Calculated properties

We ran r²SCAN on a (001)-oriented surface of orthorhombic Ca6Pt5Au [Immm, No. 71] (slab thickness = 22.0 Å) and found that its ⟨dNN⟩ is 2.963 Å, its distance between the top and bottom atomic planes of the slab is 19.94 Å and its minimum distance between any two atoms is 2.865 Å.